* (1 1 0) Au3BiSr2 surface in Fmmm: DFT-r2SCAN work function 3.5 eV
* (0 1 0) Ga4NiTb surface in Cmcm, spin-restricted: DFT-r2SCAN work function 4.3 eV